First-principles data

[r²SCAN] RuAl (Pm-3m), free-standing 1.05 nm thick (110) film, 5 atomic layers, with 7.9 O atoms/nm² adsorbed in an ordered layer on the top face (remark: not checked against measurements; magnetic here, unlike the bulk, perhaps spuriously): adsorption energy per O atom (against ½ O2, negative if bound, without zero-point energy) = -3.28 eV
[PBEsol on rescaled r²SCAN geometries] cubic Ir (Fm-3m), isolated 1.16 nm thick (100) slab, thickness: 6 atomic layers, adsorbate: O (ordered, top side only), coverage: 6.7 atoms/nm² (remark: not checked against measurements): adsorption energy per O atom (against ½ O2, negative if bound, without zero-point energy) = -2.04 eV